Computed values

CaIrSi₃ in I4mm, no. 107
functional: r²SCAN
absorptive part of the interband relative permittivity at 0.5 eV: 63
absorptive part of the interband relative permittivity at 0.75 eV: 56
absorptive part of the interband relative permittivity at 1 eV: 36
absorptive part of the interband relative permittivity at 1.25 eV: 30
absorptive part of the interband relative permittivity at 1.5 eV: 35
absorptive part of the interband relative permittivity at 2 eV: 18

SrHg₄F₁₀ in I4/m, no. 87
functional: r²SCAN
energy separation between the two highest valence bands: 0.00 eV

BaAg(CO3)2 in C2/c
functional: r²SCAN
shear modulus: 21.4 GPa
Young modulus: 57.0 GPa
lateral contraction ratio ν: 0.33
crystallographic density Dx: 4.69 g/cm^3
modulus of hydrostatic compression: 51.2 GPa
A^U: 0.90

K₃NiPd₂O₆ in C2/m, no. 12
functional: HSE06
calculated direct gap Eg^dir: 0.71 eV

SrLaAuIn in F-43m, no. 216
functional: r²SCAN
mean Bader charge on strontium atoms: 1.33 e
mean Bader charge on lanthanum atoms: 1.37 e
mean Bader charge on gold atoms: -1.47 e
mean Bader charge on indium atoms: -1.23 e

FeMo₂Te₄ in P1, no. 1
functional: r2SCAN+rVV10
net magnetization: 0.00 μB/atom

C4H14Cl2NO8Sm in P21
functional: r2SCAN+rVV10
electron effective mass along b: 1.9 mₑ
electron effective mass at 11° from [101]: 1.9 mₑ
electron effective mass at 13° from [10−1]: 5.0 mₑ

YZr₅Zn₆ in Immm, no. 71
functional: r²SCAN
nearest-neighbour Zr–Zn distance: 2.86 Å
nearest-neighbour Y–Zn distance: 2.95 Å

C₄H₅CdN₃O₆ in P2₁/c, no. 14
functional: r2SCAN+rVV10
electron effective mass m*: 14.00 mₑ

Li₃AuS₂ in Ibam, no. 72
functional: HSE06
calculated Eg: 2.81 eV

Be₂MnF₆ in C2/c, no. 15
functional: r2SCAN+U
hole effective mass at 6° from the a axis: 4.7 mₑ
b-axis hole effective mass: 5.7 mₑ
effective mass of holes at 6° to the ab-plane normal: 19 mₑ

ScWMo in Imma, no. 74
functional: r²SCAN
Sc 3d contribution to N(EF) in states per eV per Sc atom: 1.08
W 5d contribution to N(EF) in states per eV per W atom: 0.77
Mo 4d contribution to N(EF) in states per eV per Mo atom: 0.80